Simulation summary

Rb4CO2(C2O4)2 (space group Amm2) was studied in r2SCAN, where its formation energy from the elements equals -1.60 eV atom⁻¹.

Within PBE, Sc2MgGeSi (space group No. 65) is found to have a D_calc of 3.73 g cm⁻³, an atomization energy per atom of 4.29 eV atom⁻¹ and a total density of states (TDOS) at EF of 0.35 per eV per atom.

Within r2SCAN+rVV10, P4S6Br2 (space group No. 1) is found to have a magnetization M of 0.00 μB per atom.

As measured, Pb2O(SO4) (C2/m) has a density of 6.92 g/cm³ (lanarkite, single crystal, flotation). Within r2SCAN, lanarkite (Pb2O(SO4)) is found to have a D_calc of 6.95 g cm⁻³, an energy above the convex hull of competing phases of -13 meV per atom and an atomization energy per atom of 4.37 eV atom⁻¹.